DFT results

Ge3SnZr2O9 in Cmmm, at 12 GPa | vdW-DF-C09 (remark: doubtful) | directionally averaged hole effective mass (harmonic mean) 1.431 mₑ
YNbO4 in No. 14, -1% biaxial strain parallel to (100) | PBEsol | directionally averaged hole effective mass (harmonic mean) 3.590 mₑ | elastic strain energy 2.754 meV/atom | average of the two in-plane principal stresses (tension taken as positive) -3.138 GPa
hexagonal diamond Si, ε_[0001] = +2.4%, uniaxial | PBEsol | directionally averaged hole effective mass (harmonic mean) 0.260 mₑ | elastic strain energy 6.941 meV/atom | tension-positive uniaxial stress 4.602 GPa; vs observed: unstrained Si (Fd-3m): hole mass = 0.49 m_e (300 K)
ordered In0.5Ga0.5N in No. 8, ε_[010] = -1.5%, uniaxial | PBEsol (remark: doubtful: the gap is so narrow that the bands may be inverted) | directionally averaged hole effective mass (harmonic mean) 0.139 mₑ
orthorhombic perovskite CdSnO3, ε_[010] = +1.5%, uniaxial | PBE | directionally averaged hole effective mass (harmonic mean) 2.226 mₑ | elastic strain energy 1.486 meV/atom | tension-positive uniaxial stress 2.667 GPa
ZrSiC2 in P3m1 | revTPSS | directionally averaged hole effective mass (harmonic mean) 0.772 mₑ
Li2PNO2 in Cmc21, +2% biaxial strain in the (010) plane | revPBE+D3(BJ) (remark: doubtful) | directionally averaged hole effective mass (harmonic mean) 5.464 mₑ
YIn2Al2N5 in Cm, +1% uniaxial strain along [010] | PBE | directionally averaged hole effective mass (harmonic mean) 1.881 mₑ | elastic strain energy 0.705 meV/atom | tension-positive uniaxial stress 1.702 GPa
Na3Ca2Cl7 in No. 139 | LDA | directionally averaged hole effective mass (harmonic mean) 2.574 mₑ
GaAl5P3As3 in No. 156, +2% biaxial (0001) strain at constant perpendicular cell length | PBEsol | directionally averaged hole effective mass (harmonic mean) 0.260 mₑ | elastic strain energy 9.995 meV/atom | average of the two in-plane principal stresses (tension taken as positive) 3.554 GPa
LiBiO3 in R-3 | PBEsol | directionally averaged hole effective mass (harmonic mean) 3.149 mₑ | G_Hill 20.01 GPa | E_VRH 54.49 GPa | energy relative to the R-3c phase 1.43 meV/atom | ν_VRH 0.362
PBr3 in No. 173 | r²SCAN+D3(BJ) | directionally averaged hole effective mass (harmonic mean) 6.078 mₑ | G_Hill 3.92 GPa | E_VRH 10.02 GPa | elastic modulus C11 13.52 GPa | elastic modulus C12 3.68 GPa
Mg2ZnO3 in No. 164, ε_[1-100] = +1.6%, uniaxial | GLLB-SC | directionally averaged hole effective mass (harmonic mean) 1.289 mₑ
AgSbO2 in No. 99 | PBE+D3(BJ) | directionally averaged hole effective mass (harmonic mean) 0.642 mₑ
ordered Sn0.5Si0.5O2 in No. 65, +0.5% biaxial strain parallel to (010) | PBE | directionally averaged hole effective mass (harmonic mean) 1.414 mₑ
Cs2LiGaH4F2 in No. 12 | PBEsol (remark: doubtful) | directionally averaged hole effective mass (harmonic mean) 0.911 mₑ
Mg3ZnO4 in Pm-3m | PBE (remark: doubtful) | directionally averaged hole effective mass (harmonic mean) 0.972 mₑ
ordered Ge0.5Si0.5O2 in No. 4 | r²SCAN (remark: doubtful) | directionally averaged hole effective mass (harmonic mean) 2.916 mₑ
demicheleite-(Cl) (BiSCl), uniaxial [010] strain of -4.5%, laterally clamped | PBEsol+D3(BJ) | directionally averaged hole effective mass (harmonic mean) 0.600 mₑ
Y3In4N7 in No. 12, in the Y3Sc4N7 lattice | r²SCAN (remark: doubtful) | directionally averaged hole effective mass (harmonic mean) 0.662 mₑ
Pb2HgB2O6 in No. 166 | mBJ (remark: doubtful) | directionally averaged hole effective mass (harmonic mean) 0.909 mₑ
SiO2 in No. 180, +2% biaxial (10-10) strain at constant perpendicular cell length | PBEsol (remark: doubtful) | directionally averaged hole effective mass (harmonic mean) 2.742 mₑ
In3GaSe2S2 in P3m1, -3% biaxial strain in the (0001) plane, other dimensions held | PBE+D3(BJ) | directionally averaged hole effective mass (harmonic mean) 0.275 mₑ | elastic strain energy 15.98 meV/atom | average of the two in-plane principal stresses (tension taken as positive) -3.339 GPa
Ba3Hf2SnO9 in No. 123 | PBEsol | directionally averaged hole effective mass (harmonic mean) 1.277 mₑ
CuCl, atomically thin sheet | LDA (VWN) (remark: doubtful) | directionally averaged hole effective mass (harmonic mean) 2.868 mₑ
CsRbTeI6 in No. 216 | PBEsol (remark: doubtful) | directionally averaged hole effective mass (harmonic mean) 0.743 mₑ
ordered ZnS0.2Se0.6Te0.2 in No. 44, +1.5% biaxial strain parallel to (001) | PBEsol | directionally averaged hole effective mass (harmonic mean) 0.240 mₑ | elastic strain energy 2.323 meV/atom | average of the two in-plane principal stresses (tension taken as positive) 1.148 GPa
HfSi4C5 in No. 156 | PBEsol | directionally averaged hole effective mass (harmonic mean) 0.710 mₑ
LiNbO2 in No. 194, +3% biaxial strain parallel to (0001) | PBEsol | directionally averaged hole effective mass (harmonic mean) 0.562 mₑ | elastic strain energy 26.57 meV/atom | average of the two in-plane principal stresses (tension taken as positive) 14.82 GPa
LuScTa2O8 in No. 3, ε_[001] = +0.75%, uniaxial | PBE | directionally averaged hole effective mass (harmonic mean) 2.323 mₑ | elastic strain energy 0.384 meV/atom | tension-positive uniaxial stress 1.498 GPa
NbW2ReS8 in No. 25, ε_[001] = +1.6%, uniaxial | GFN1-xTB (tight binding) (remark: doubtful: it relaxed to a cell whose proportions differ from the given one's by over 8%) | directionally averaged hole effective mass (harmonic mean) 0.637 mₑ | elastic strain energy 2.016 meV/atom | tension-positive uniaxial stress 2.404 GPa
α-Al2O3 in No. 167, -3.6% biaxial strain parallel to (0001) | GLLB-SC | directionally averaged hole effective mass (harmonic mean) 1.103 mₑ